monoclinic HfO₂ (P2₁/c, #14), Sc–Lu defect pair (Sc_Hf–Lu_Hf), charge -1, spin 1/2, about C1 symmetry, nucleus: O with 2 Hf at 2.03 to 2.12 Å and 1 Sc at 2.06 Å, 2.73 Å from the atom with the most spin | r2SCAN on HSE06 geometries (remark: this charge is never the stable one) | nuclear quadrupole coupling constant of ¹⁷O -1.45 MHz | Voronoi spin population of the atom 0.083 electrons